## hexagonal close-packed Li
GGA-PBEsol results
density of states within about 0.2 eV of the Fermi energy: 0.488 states/eV per atom
⟨vF⟩: 7.876 10⁵ m/s

## VPtNi(010) surface (space group Imm2, no. 44), 11.0 Å film
PW91 results
density of states within about 0.2 eV of the Fermi energy: 1.282 states/eV per atom

## Pd2GeSi (space group Pmn21, no. 31)
r²SCAN results
density of states within about 0.2 eV of the Fermi energy: 0.231 states/eV per atom

## FeBiSbTe4 (space group R3m, no. 160), 2D sheet, 2 layers
optB88-vdW results
density of states within about 0.2 eV of the Fermi energy: 0.666 states/eV per atom
spin polarization near the Fermi level: -72.05 %
highest spin moment of any atom: 3.248 μ_B

## RuB2(100) surface (space group Pmmn, no. 59), 7.1 Å film
r²SCAN results
density of states within about 0.2 eV of the Fermi energy: 0.290 states/eV per atom

## TiNbSi4(010) surface (space group Amm2, no. 38), 7.0 Å film
GGA-PBE results
density of states within about 0.2 eV of the Fermi energy: 0.488 states/eV per atom

## LaCu2Si2(100) surface (space group I4/mmm, no. 139), 6.2 Å film
rSCAN results
density of states within about 0.2 eV of the Fermi energy: 0.563 states/eV per atom

## SiC(10-10) surface (space group P63/mmc, no. 194), 7.4 Å film
DFT-LDA results
density of states within about 0.2 eV of the Fermi energy: 0.431 states/eV per atom

## Ag, (0001)-cut slab, about 7 Å thick, with Ni for the outermost Ag
GGA-PBEsol results
density of states within about 0.2 eV of the Fermi energy: 2.357 states/eV per atom
spin polarization near the Fermi level: -83.72 %
highest spin moment of any atom: 0.662 μ_B

## alpha-SnO
PBE+D2 results
density of states within about 0.2 eV of the Fermi energy: 0.035 states/eV per atom

## HfTaN2 (space group P-6m2), (11-20) surface, 7.6 Å film
GGA-PBE results
density of states within about 0.2 eV of the Fermi energy: 0.540 states/eV per atom

## WGe2 (space group I4/mmm), (101) surface, 9.3 Å film
r²SCAN results
density of states within about 0.2 eV of the Fermi energy: 0.382 states/eV per atom

## IrCoGeSi, (100)-cut slab, about 14 Å thick (on the ordered crystal's own axes), with Pd for the outermost Ge
r²SCAN results
density of states within about 0.2 eV of the Fermi energy: 0.338 states/eV per atom
spin polarization near the Fermi level: 4.62 %
highest spin moment of any atom: 1.609 μ_B

## W2Mo (space group P-3m1), (10-10) surface, 15.4 Å film
PW91 results
density of states within about 0.2 eV of the Fermi energy: 0.597 states/eV per atom

## Fe3CoB2(110) surface (space group Fmm2, no. 42), 3.6 Å film
GGA-PBE results
density of states within about 0.2 eV of the Fermi energy: 0.877 states/eV per atom
spin polarization near the Fermi level: -48.52 %
highest spin moment of any atom: 2.486 μ_B

## HfTiSi2 (space group P21/m), (010) surface, 7.4 Å film
GGA-PBE results
density of states within about 0.2 eV of the Fermi energy: 0.594 states/eV per atom